At the PET-OMat-S (machine-learned potential) level, CoIrAg in I4mm shows a modulus of rigidity (Hill average) of 68.93 GPa, a VRH Young's modulus of 178.8 GPa, a single-crystal elastic constant C11 of 272.7 GPa, a single-crystal elastic constant C12 of 60.37 GPa, a single-crystal elastic constant C13 of 117.1 GPa and a single-crystal elastic constant C33 of 188.4 GPa.

At the MACE-MPA-0 (machine-learned potential) level, Cs2AgCl7 in I4/mmm shows a modulus of rigidity (Hill average) of 5.20 GPa, a VRH Young's modulus of 13.63 GPa, a single-crystal elastic constant C11 of 17.50 GPa, a single-crystal elastic constant C12 of 13.27 GPa, a single-crystal elastic constant C13 of 1.24 GPa and a single-crystal elastic constant C33 of 42.89 GPa.

At the MACE-MPA-0 (machine-learned potential) level, Nb3CuAu2Zn6 in Cmmm shows a modulus of rigidity (Hill average) of 47.79 GPa, a VRH Young's modulus of 128.2 GPa, a highest zone-center phonon frequency of the computed cell of 209.5 1/cm, a NbCuZn2–NbAuZn2 mixing energy (P4/mmm endmembers as reference) of -10.30 meV/atom, a Poisson's ratio (Voigt–Reuss–Hill average) of 0.342 and a polycrystalline longitudinal sound velocity of 4.454 km/s.

At the PET-OMat-S (machine-learned potential) level, Zr8SnGe3 in I4mm shows a modulus of rigidity (Hill average) of 39.43 GPa, a VRH Young's modulus of 105.8 GPa, a highest zone-center phonon frequency of the computed cell of 256.2 1/cm, a Zr2Ge–Zr2Sn mixing energy (P4/nmm endmembers as reference) of 15.16 meV/atom, a Poisson's ratio (Voigt–Reuss–Hill average) of 0.341 and a polycrystalline longitudinal sound velocity of 4.827 km/s.

According to PET-OMat-S (machine-learned potential), YCuNiP2 in I-4m2 (remark: doubtful: the cell is unstable against strain in DFT) has a modulus of rigidity (Hill average) of 49.40 GPa, a VRH Young's modulus of 130.5 GPa, a single-crystal elastic constant C11 of 223.2 GPa, a single-crystal elastic constant C12 of 55.89 GPa, a single-crystal elastic constant C13 of 95.13 GPa and a single-crystal elastic constant C33 of 157.9 GPa.

According to MACE-MPA-0 (machine-learned potential), SrCaAgAs in F-43m has a modulus of rigidity (Hill average) of 13.35 GPa, a VRH Young's modulus of 35.11 GPa, a single-crystal elastic constant C11 of 64.98 GPa, a single-crystal elastic constant C12 of 14.92 GPa, a single-crystal elastic constant C44 of 8.52 GPa and a Poisson's ratio (Voigt–Reuss–Hill average) of 0.315.

At the PET-MAD-S 1.6 (machine-learned potential) level, CuGa2AsSe2 in I-4m2 shows a modulus of rigidity (Hill average) of 31.85 GPa, a VRH Young's modulus of 81.80 GPa, a single-crystal elastic constant C11 of 112.6 GPa, a single-crystal elastic constant C12 of 26.57 GPa, a single-crystal elastic constant C13 of 49.38 GPa and a single-crystal elastic constant C33 of 92.24 GPa.

At the PBEsol level, Ba2AuP in R3m shows a modulus of rigidity (Hill average) of 13.84 GPa, a VRH Young's modulus of 35.86 GPa, an E − E(Fm-3m) of 69.74 meV/atom, a Poisson's ratio (Voigt–Reuss–Hill average) of 0.296 and a polycrystalline longitudinal sound velocity of 2.827 km/s.

According to r2SCAN, ScZr4Mg in Cmmm (remark: doubtful: the cell is unstable against strain in DFT) has a modulus of rigidity (Hill average) of 28.68 GPa, a VRH Young's modulus of 75.30 GPa, a Poisson's ratio (Voigt–Reuss–Hill average) of 0.313, a polycrystalline longitudinal sound velocity of 4.527 km/s, a S-wave velocity of the polycrystalline material of 2.363 km/s and an elastic-constant Debye temperature TD of 275.2 K.

According to PET-OMat-S (machine-learned potential), Sc4Ti4Si3Ge in I4mm has a modulus of rigidity (Hill average) of 50.91 GPa, a VRH Young's modulus of 129.8 GPa, a highest zone-center phonon frequency of the computed cell of 325.3 1/cm, a ScTiSi–ScTiGe mixing energy (P4/nmm endmembers as reference) of 0.395 meV/atom, a Poisson's ratio (Voigt–Reuss–Hill average) of 0.274 and a polycrystalline longitudinal sound velocity of 6.401 km/s.

At the PET-OMat-S (machine-learned potential) level, NbWB2 in Pmc21 shows a modulus of rigidity (Hill average) of 174.5 GPa, a VRH Young's modulus of 436.5 GPa, a Poisson's ratio (Voigt–Reuss–Hill average) of 0.251, a polycrystalline longitudinal sound velocity of 6.822 km/s, a S-wave velocity of the polycrystalline material of 3.936 km/s and an elastic-constant Debye temperature TD of 585.1 K.

According to PBEsol, KNaMg2As2 in P4mm has a modulus of rigidity (Hill average) of 16.44 GPa, a VRH Young's modulus of 41.88 GPa, a single-crystal elastic constant C11 of 73.23 GPa, a single-crystal elastic constant C12 of 7.84 GPa and a single-crystal elastic constant C13 of 19.01 GPa.